Simulation summary

Formula & Space group & Theory & Mean on site force constant (Li) [N/m] & Mean on site force constant (Ho) [N/m] & Mean on site force constant (O) [N/m] \\
\hline
LiHoO2 & P21/c, no. 14 & r2SCAN & 72 & 278 & 168 \\